First-principles data

r2SCAN+U gives CaFeRuO4 [No. 59] a formation energy of -1.93 eV per atom. HSE06+D3 gives Rb2CuFeCl6 [Fm-3m] a formation energy of -1.55 eV per atom. DFT (r2SCAN) gives KNaMo2O6 [No. 123] a formation energy of -2.21 eV per atom. r2SCAN+U predicts that Mg2MoO4 [No. 227] has a formation energy of -2.51 eV per atom. DFT (PBEsol) gives TiTa2Fe4IrSn3 [No. 119] a formation energy of -0.23 eV per atom. DFT (r2SCAN) predicts that ScSnF7 [No. 74] has a formation energy of -3.34 eV per atom. DFT (r2SCAN) gives Co2CuAl3 [No. 164] a formation energy of -0.41 eV per atom. DFT (r2SCAN) predicts that Mo9Ge [No. 2] has a formation energy of 0.00 eV per atom.